formula & symmetry & functional & result \\
\hline
monoclinic Pt$_{8}$Pd$_{3}$Au & C2/m & MACE-MPA-0 (machine-learned potential) & bulk modulus 211 GPa \\
rhombohedral Y$_{2}$InC & R-3m & LAK & density of states within about 0.2 eV of the Fermi level 0.517 states/eV per atom; mean Fermi velocity 3.403 10⁵ m/s \\